1. calcium disilicide (CaSi₂) (space group R3̄m), Va_{Ca}: DFT (r2SCAN) (remark: not checked against measurements) migration volume (in the basal plane) 4.0 Å³, Vineyard attempt frequency (in the basal plane) 9.2 THz, magnitude of the saddle's imaginary frequency (in the basal plane) 2.2 THz
2. palladium monosilicide (PdSi) (space group Pnma), Si–vacancy pair on the Pd sublattice: DFT (r2SCAN) (remark: not checked against measurements; a lower path may exist) migration volume (along c) 5.4 Å³, Vineyard attempt frequency (along c) 42 THz, magnitude of the saddle's imaginary frequency (along c) 2.9 THz
3. ZrSi2 (space group Cmcm), interstitial Si: DFT (r2SCAN) (remark: not checked against measurements) migration volume (along a) 3.5 Å³, Vineyard attempt frequency (along a) 2.6 THz, magnitude of the saddle's imaginary frequency (along a) 4.2 THz
4. scandium monosilicide (ScSi) (space group Cmcm), Siᵢ: DFT (r2SCAN) (remark: not checked against measurements; a lower path may exist) migration volume (along b) 11.7 Å³, Vineyard attempt frequency (along b) 4.6 THz, magnitude of the saddle's imaginary frequency (along b) 2.8 THz